Calculated properties

Calculations on the (001) surface plane of Mn2Co5Ir13 (#123) with RPBE yield a DFT-RPBE adsorption energy E_ads of O of -0.15 eV, a DFT-RPBE adsorption energy E_ads of N of -0.55 eV and a nitrogen adsorption energy minus oxygen adsorption energy calculated with the RPBE functional of -0.40 eV.
Calculations on the (001) surface of Mn3Rh4Pd2In2Sn (Pmmn) (slab: large) with RPBE yield a DFT-RPBE adsorption energy E_ads of O of 0.88 eV, a RPBE E_ad(CO) of -0.81 eV and an E_ads(O) − E_ads(CO) (RPBE) of 1.68 eV.